First-principles data

Al4CuNi3 in R-3m by PBE → computed band-gap energy 0.00 eV